Computed values

crystal  space group  system  experiment  method  result
AgIn2AlO5  P-6m2  -  -  DFT (r2SCAN)  formation energy -1.97 eV/atom
orthorhombic Zn2In3VO9  #63  -  -  hybrid DFT (HSE06)  formation energy -1.79 eV/atom
orthorhombic GeAs  #55  -  -  hybrid DFT (HSE06)  net magnetic moment 0.00 μB/atom
rhombohedral Ba3Tm2Lu2O9  #146  temperature: 300  -  hybrid DFT (HSE06)  lattice thermal conductivity along c at 300 K by the Boltzmann equation in HSE06 1.74 W/(m K)
Li3SnGe2  Cmmm  (131) surface  -  r2SCAN+rVV10  work function 4.07 eV
cubic SiCF8  #215  (221) facet  -  r2SCAN+rVV10  surface energy 0.08 J/m2
VO(SO4)  P4  -  VO(SO4) (α, P4/n): density 3.36 g/cm³ (powder, X-ray density)  r2SCAN+U  density 3.46 g/cm³; energy above competing phases 19 meV/atom
Li2B  Cmcm  -  -  r2SCAN, for the best-conducting or the mean polarisation  energy of the lowest plasmon for the best-conducting or the mean polarisation 7.08 eV
cubic Pb3ZnO4  #218  -  -  DFT (r2SCAN)  formation energy -1.02 eV/atom
tetragonal AlSbO4  #113  -  -  r2SCAN with independent particles and G0W0's gap, at long wavelengths  long-wave birefringence by independent particles 0.073; long-wave refractive index by independent particles 1.83
LaIrB  P21/c  -  -  DFT (r2SCAN)  formation energy -0.80 eV/atom
rhombohedral NaIO3  #161  -  -  DD-RSH-CAM with spin-orbit coupling  calculated band gap 5.26 eV
rhombohedral ScInS2  #166  -  -  DFT (r2SCAN)  formation energy -1.50 eV/atom
orthorhombic Ag3PSe4  #31  -  -  r2SCAN+rVV10  formation energy -0.14 eV/atom
Li5Cu12Al12  I-43m  -  -  DFT (r2SCAN)  formation energy -0.17 eV/atom
orthorhombic TlCdAsSe3  #31  (212) facet  -  r2SCAN+rVV10  surface energy 0.38 J/m2
rhombohedral LaAlB2O6  #148  temperature: 300  -  Boltzmann equation in PET-MAD, on a structure that the potential relaxed and DFT didn't  mean lattice thermal conductivity at 300 K by the Boltzmann equation in a learned potential 2.97 W/(m K); lattice thermal conductivity in its best direction at 300 K by the Boltzmann equation in a learned potential 3.33 W/(m K); lattice thermal conductivity in its worst direction at 300 K by the Boltzmann equation in a learned potential 2.26 W/(m K); ratio of the best direction's lattice thermal conductivity to the worst's at 300 K by the Boltzmann equation in a learned potential 1.47; mean lattice thermal conductivity with one isotope of each element at 300 K by the Boltzmann equation in a learned potential 3.01 W/(m K); mean width of the phonons, as a share of their frequency, at 300 K by the Boltzmann equation in a learned potential 4.46 %
hexagonal KW3Te3  #176  -  -  r2SCAN+rVV10, from the Fermi surface  mean plasma frequency 1.71 eV
ZnMnTi2O6  R32  -  -  r2SCAN+U  calculated least direct gap 2.25 eV
rhombohedral La2AsTe  #166  spin-orbit: if heavy  -  Ziman's formula (on r2SCAN's electron-phonon coupling, with PBEsol's spin-orbit correction)  rise of the phonon-limited resistivity with temperature at 300 K in r2SCAN, with any correction for spin-orbit coupling 0.350 % per K
Sr6Ni5O15  R32  temperature: 300  -  Boltzmann equation in the hybrid HSE06  mean width of the phonons, as a share of their frequency, at 300 K by the Boltzmann equation in HSE06 4.02 %; share of the lattice thermal conductivity that is tunnelling between modes at 300 K by the Boltzmann equation in HSE06 28.78 %
rhombohedral Ge3Se4  #166  -  -  optB86b-vdW  net magnetic moment 0.00 μB/atom
Fe3Ni  P4/mmm  (311) surface  -  DFT (r2SCAN)  surface energy 2.53 J/m2
rhombohedral ScGe2SbTe6  #146  -  -  r2SCAN+rVV10  volume 32.0 Å³/atom